MgV2O5 (Cmcm); DFT (r2SCAN); shear modulus: 41 GPa; Young's modulus: 110 GPa